First-principles data

PBE0-D3(BJ)/SMD//B3LYP-D4 with 12 explicit outer waters run on the aqueous equilibrium [Mn(C2H7NO)(H2O)4]²⁺ ⇌ [Mn(C2H7NO)(OH)(H2O)3]⁺ + H⁺, ligand, in any protonation state: ethanolamine (remark: the same calculation in ωB97M-V/SMD missed its lab check; the method's mean absolute error on like measurements is 2.2 log units; a structure keeps a stray imaginary mode) finished: −log₁₀ K_a (T = 25 °C) = 6.3
DFT (r2SCAN) run on a-GaZnO (Ga:Zn = 2:1), Ga atom (bonded to 4 O; 3.28 Å from the defect) at an O vacancy with one H 3.6 Å away (charge -1; as H on metal; the missing O was bonded to 2 Ga and 1 Zn; the metals nearest to the vacant site are Ga at 1.5 Å, Ga at 1.6 Å, Zn at 2.1 Å, Ga at 3.2 Å and Ga at 3.2 Å) (remark: not checked against measurements; a learned potential made the glass; metals trap two of the electrons; includes a lasting rearrangement of the glass; without the cell's charged background, about 0.2 eV higher per unit of positive charge; with the core hole its sign may differ) finished: initial-state ΔBE(Ga 1s) vs. the Ga mean in the defect-free film = -0.13 eV, initial-state Ga 1s core-level binding energy shift relative to the same atom in the defect-free structure = 0.01 eV